## PtS12SnTa4 (P-1)
PET-MAD-S 1.6 (machine-learned potential) results
remark: doubtful: it includes the strain energy of another functional's geometry
PtTa2S6–SnTa2S6 mixing energy (C2/m endmembers as reference): 29.51 meV atom⁻¹